Calculated properties

Formula & Space group & Case & Functional & Remark & Result \\
\hline
quartz-type boron phosphate & P3$_{1}$21 & electron transport & HSE06+SOC & - & S (600 K, doping 1e+18 cm⁻³) -506 uV/K; S (600 K, doping 1e+19 cm⁻³) -310 uV/K; S (600 K, doping 1e+20 cm⁻³) -134 uV/K \\
LaNbO$_{6}$Te & P-1 & electron transport & r2SCAN+SOC & The electrons are so heavy that they may hop rather than move in bands, which the calculation assumes & S (600 K, doping 1e+18 cm⁻³) -766 uV/K; S (600 K, doping 1e+19 cm⁻³) -568 uV/K; S (600 K, doping 1e+20 cm⁻³) -370 uV/K; S (600 K, doping 1e+21 cm⁻³) -170 uV/K \\
MgIn2Te2Se2 & C2 & electrons & r2SCAN+SOC & - & S (600 K, doping 1e+18 cm⁻³) -379 uV/K; S (600 K, doping 1e+19 cm⁻³) -195 uV/K; S (600 K, doping 1e+20 cm⁻³) -92 uV/K \\
Zn(NH$_{3}$)CO$_{3}$ & Pna2$_{1}$ & electron transport & HSE06+SOC & - & S (600 K, doping 1e+18 cm⁻³) -522 uV/K; S (600 K, doping 1e+19 cm⁻³) -326 uV/K; S (600 K, doping 1e+20 cm⁻³) -145 uV/K \\
orthorhombic perovskite yttrium indium oxide & - & hole-type charge carriers & HSE06+SOC & - & S (600 K, doping 1e+18 cm⁻³) 660 uV/K; S (600 K, doping 1e+19 cm⁻³) 462 uV/K; S (600 K, doping 1e+20 cm⁻³) 274 uV/K; S (600 K, doping 1e+21 cm⁻³) 135 uV/K \\
YAgZnF6 & P-31c & holes & HSE06+SOC & The holes are so heavy that they may hop rather than move in bands, which the calculation assumes & S (600 K, doping 1e+18 cm⁻³) 849 uV/K; S (600 K, doping 1e+19 cm⁻³) 650 uV/K; S (600 K, doping 1e+20 cm⁻³) 452 uV/K; S (600 K, doping 1e+21 cm⁻³) 252 uV/K \\
Nb$_{2}$Ca$_{4}$O$_{9}$ & P2$_{1}$/c & hole-type charge carriers & HSE06+SOC & The holes are so heavy that they may hop rather than move in bands, which the calculation assumes & S (600 K, doping 1e+18 cm⁻³) 809 uV/K; S (600 K, doping 1e+19 cm⁻³) 610 uV/K; S (600 K, doping 1e+20 cm⁻³) 412 uV/K; S (600 K, doping 1e+21 cm⁻³) 215 uV/K \\
Bi$_{2}$Ba$_{2}$O$_{7}$ & Imma & hole-type charge carriers & r2SCAN+SOC & The undoped crystal's own electrons and holes change the coefficient by 10 μV/K or more up to 10¹⁸ per cm³ at 600 K and up to 10²⁰ at 900 K, and the second set's often at heavier doping and lower temperature too. Those values, of which some even have their sign reversed, hang on the gap, and on giving electrons and holes the same relaxation time. r2SCAN usually makes a gap too narrow. HSE06 gives these bands a gap of 1.47 eV & S (600 K, doping 1e+18 cm⁻³) 354 uV/K; S (600 K, doping 1e+19 cm⁻³) 536 uV/K; S (600 K, doping 1e+20 cm⁻³) 343 uV/K; S (600 K, doping 1e+21 cm⁻³) 145 uV/K \\
indium oxyfluoride & Fddd & hole-type charge carriers & r2SCAN+SOC & - & S (600 K, doping 1e+18 cm⁻³) 680 uV/K; S (600 K, doping 1e+19 cm⁻³) 483 uV/K; S (600 K, doping 1e+20 cm⁻³) 298 uV/K; S (600 K, doping 1e+21 cm⁻³) 165 uV/K \\
Ti$_{3}$Ca$_{2}$O$_{8}$ & C2/m & hole-type charge carriers & r2SCAN+SOC & - & S (600 K, doping 1e+18 cm⁻³) 799 uV/K; S (600 K, doping 1e+19 cm⁻³) 600 uV/K; S (600 K, doping 1e+20 cm⁻³) 402 uV/K; S (600 K, doping 1e+21 cm⁻³) 206 uV/K \\
lead diselenide & Pa-3 & electron transport & r2SCAN+SOC & The undoped crystal's own electrons and holes change the coefficient by 10 μV/K or more up to 10¹⁹ per cm³ at 600 K and up to 10²⁰ at 900 K, and the second set's often at heavier doping and lower temperature too. Those values, of which some even have their sign reversed, hang on the gap, and on giving electrons and holes the same relaxation time. r2SCAN usually makes a gap too narrow. HSE06 gives these bands a gap of 0.32 eV & S (600 K, doping 1e+18 cm⁻³) 41 uV/K; S (600 K, doping 1e+19 cm⁻³) -210 uV/K; S (600 K, doping 1e+20 cm⁻³) -241 uV/K; S (600 K, doping 1e+21 cm⁻³) -137 uV/K \\
Mg$_{2}$SrBa$_{3}$Si$_{4}$O$_{14}$ & Cm & hole-type charge carriers & HSE06+SOC & The holes are so heavy that they may hop rather than move in bands, which the calculation assumes & S (600 K, doping 1e+18 cm⁻³) 818 uV/K; S (600 K, doping 1e+19 cm⁻³) 620 uV/K; S (600 K, doping 1e+20 cm⁻³) 421 uV/K; S (600 K, doping 1e+21 cm⁻³) 224 uV/K \\
KAlB$_{4}$H$_{16}$ & Fddd & electron transport & HSE06+SOC & - & S (600 K, doping 1e+18 cm⁻³) -713 uV/K; S (600 K, doping 1e+19 cm⁻³) -514 uV/K; S (600 K, doping 1e+20 cm⁻³) -318 uV/K; S (600 K, doping 1e+21 cm⁻³) -134 uV/K \\
C$_{10}$H$_{14}$CuIS$_{2}$ & C2/m & electron transport & HSE06+SOC & - & S (600 K, doping 1e+18 cm⁻³) -701 uV/K; S (600 K, doping 1e+19 cm⁻³) -502 uV/K; S (600 K, doping 1e+20 cm⁻³) -304 uV/K; S (600 K, doping 1e+21 cm⁻³) -106 uV/K \\
TiBi$_{3}$Ag$_{3}$S$_{8}$ & R-3m & electron transport & r2SCAN+SOC & The undoped crystal's own electrons and holes change the coefficient by 10 μV/K or more up to 10¹⁹ per cm³ at 600 K and up to 10²⁰ at 900 K, and the second set's often at heavier doping and lower temperature too. Those values, of which some even have their sign reversed, hang on the gap, and on giving electrons and holes the same relaxation time. r2SCAN usually makes a gap too narrow. HSE06 gives these bands a gap of 0.89 eV & S (600 K, doping 1e+18 cm⁻³) 273 uV/K; S (600 K, doping 1e+19 cm⁻³) -461 uV/K; S (600 K, doping 1e+20 cm⁻³) -405 uV/K; S (600 K, doping 1e+21 cm⁻³) -208 uV/K \\
GaBaAsO & P6$_{3}$mc & electron transport & HSE06+SOC & - & S (600 K, doping 1e+18 cm⁻³) -455 uV/K; S (600 K, doping 1e+19 cm⁻³) -259 uV/K; S (600 K, doping 1e+20 cm⁻³) -80 uV/K \\
In$_{2}$CdSiAs$_{4}$ & I-42m & hole-type charge carriers & HSE06+SOC & - & S (600 K, doping 1e+18 cm⁻³) 583 uV/K; S (600 K, doping 1e+19 cm⁻³) 387 uV/K; S (600 K, doping 1e+20 cm⁻³) 209 uV/K; S (600 K, doping 1e+21 cm⁻³) 86 uV/K \\
calcium pyrotantalate & C2/m & hole-type charge carriers & HSE06+SOC & - & S (600 K, doping 1e+18 cm⁻³) 795 uV/K; S (600 K, doping 1e+19 cm⁻³) 597 uV/K; S (600 K, doping 1e+20 cm⁻³) 401 uV/K; S (600 K, doping 1e+21 cm⁻³) 219 uV/K \\
CuAlGeS4 & I-4 & holes & r2SCAN+SOC & - & S (600 K, doping 1e+18 cm⁻³) 836 uV/K; S (600 K, doping 1e+19 cm⁻³) 638 uV/K; S (600 K, doping 1e+20 cm⁻³) 439 uV/K; S (600 K, doping 1e+21 cm⁻³) 240 uV/K \\
MgS$_{2}$ & Pa-3 & hole-type charge carriers & HSE06+SOC & - & S (600 K, doping 1e+18 cm⁻³) 722 uV/K; S (600 K, doping 1e+19 cm⁻³) 524 uV/K; S (600 K, doping 1e+20 cm⁻³) 326 uV/K; S (600 K, doping 1e+21 cm⁻³) 137 uV/K \\
cesium tetrafluoroaurate & Immm & hole-type charge carriers & HSE06+SOC & - & S (600 K, doping 1e+18 cm⁻³) 729 uV/K; S (600 K, doping 1e+19 cm⁻³) 531 uV/K; S (600 K, doping 1e+20 cm⁻³) 332 uV/K; S (600 K, doping 1e+21 cm⁻³) 133 uV/K \\
SrZnC$_{2}$N$_{4}$ & Cmcm & hole-type charge carriers & r2SCAN+SOC & - & S (600 K, doping 1e+18 cm⁻³) 695 uV/K; S (600 K, doping 1e+19 cm⁻³) 497 uV/K; S (600 K, doping 1e+20 cm⁻³) 301 uV/K; S (600 K, doping 1e+21 cm⁻³) 127 uV/K \\
Nb$_{3}$InO$_{9}$ & P2$_{1}$ & hole-type charge carriers & HSE06+SOC & The holes are so heavy that they may hop rather than move in bands, which the calculation assumes & S (600 K, doping 1e+18 cm⁻³) 830 uV/K; S (600 K, doping 1e+19 cm⁻³) 632 uV/K; S (600 K, doping 1e+20 cm⁻³) 434 uV/K; S (600 K, doping 1e+21 cm⁻³) 236 uV/K \\
Mg$_{3}$Rb$_{4}$H$_{10}$ & Cmce & electron transport & HSE06+SOC & - & S (600 K, doping 1e+18 cm⁻³) -595 uV/K; S (600 K, doping 1e+19 cm⁻³) -398 uV/K; S (600 K, doping 1e+20 cm⁻³) -217 uV/K; S (600 K, doping 1e+21 cm⁻³) -70 uV/K \\
sodium arsenide & P6$_{3}$/mmc & hole-type charge carriers & HSE06+SOC & - & S (600 K, doping 1e+18 cm⁻³) 668 uV/K; S (600 K, doping 1e+19 cm⁻³) 496 uV/K; S (600 K, doping 1e+20 cm⁻³) 308 uV/K; S (600 K, doping 1e+21 cm⁻³) 147 uV/K \\
Ca$_{2}$SrAs$_{2}$ & P-3m1 & hole-type charge carriers & HSE06+SOC & - & S (600 K, doping 1e+18 cm⁻³) 604 uV/K; S (600 K, doping 1e+19 cm⁻³) 407 uV/K; S (600 K, doping 1e+20 cm⁻³) 220 uV/K; S (600 K, doping 1e+21 cm⁻³) 93 uV/K \\
Na$_{2}$Sb$_{2}$C$_{2}$O$_{4}$F$_{6}$ & C2/c & hole-type charge carriers & HSE06+SOC & - & S (600 K, doping 1e+18 cm⁻³) 738 uV/K; S (600 K, doping 1e+19 cm⁻³) 540 uV/K; S (600 K, doping 1e+20 cm⁻³) 342 uV/K; S (600 K, doping 1e+21 cm⁻³) 154 uV/K \\
GaBiCa$_{2}$O$_{6}$ & P2$_{1}$/c & electron transport & r2SCAN+SOC & - & S (600 K, doping 1e+18 cm⁻³) -524 uV/K; S (600 K, doping 1e+19 cm⁻³) -328 uV/K; S (600 K, doping 1e+20 cm⁻³) -149 uV/K; S (600 K, doping 1e+21 cm⁻³) -46 uV/K \\
Zn$_{2}$Ca$_{2}$P$_{3}$ & C2/m & hole-type charge carriers & r2SCAN+SOC & The undoped crystal's own electrons and holes change the coefficient by 10 μV/K or more up to 10¹⁸ per cm³ at 600 K and up to 10¹⁹ at 900 K, and the second set's often at heavier doping and lower temperature too. Those values hang on the gap, and on giving electrons and holes the same relaxation time. r2SCAN usually makes a gap too narrow. HSE06 gives these bands a gap of 0.98 eV & S (600 K, doping 1e+18 cm⁻³) 480 uV/K; S (600 K, doping 1e+19 cm⁻³) 361 uV/K; S (600 K, doping 1e+20 cm⁻³) 170 uV/K; S (600 K, doping 1e+21 cm⁻³) 23 uV/K \\
calcium thiogallate & Cccm & hole-type charge carriers & r2SCAN+SOC & - & S (600 K, doping 1e+18 cm⁻³) 691 uV/K; S (600 K, doping 1e+19 cm⁻³) 493 uV/K; S (600 K, doping 1e+20 cm⁻³) 297 uV/K; S (600 K, doping 1e+21 cm⁻³) 116 uV/K \\
ZnCdMg$_{2}$S$_{4}$ & I-42m & hole-type charge carriers & HSE06+SOC & - & S (600 K, doping 1e+18 cm⁻³) 731 uV/K; S (600 K, doping 1e+19 cm⁻³) 533 uV/K; S (600 K, doping 1e+20 cm⁻³) 338 uV/K; S (600 K, doping 1e+21 cm⁻³) 158 uV/K \\
RhGaZn$_{3}$O$_{6}$ & R3m & electron transport & HSE06+SOC & - & S (600 K, doping 1e+18 cm⁻³) -449 uV/K; S (600 K, doping 1e+19 cm⁻³) -255 uV/K; S (600 K, doping 1e+20 cm⁻³) -94 uV/K \\